Simulation summary

Task: estimate the DFT-PBE result for a neutral F interstitial in Ge3SiO8 (P2) (24-atom cell).
Answer: theoretical widest gap near the Fermi level 0.915 eV and theoretical gap between filled and empty levels 0.915 eV

Task: estimate the DFT-PBEsol result for Mg2Zn2STe3 (Cm).
Answer: hole mass (harmonic mean over directions) 0.292 m_e, shear modulus (Hill average) 17.71 GPa and Young's modulus (Hill average) 47.16 GPa